Simulation summary

Task: estimate the DFT-PBEsol result for a Ce atom occupying a La lattice site in LaCo2 (P6/mmm) (1 in every 8 substituted) (remark: doubtful).
Answer: density of states within about 0.4 eV of the Fermi level 1.312 states/eV per atom, spin polarisation near the Fermi level -48.86 %, net spin moment of the cell 9.025 μB and largest spin moment on one atom 0.717 μB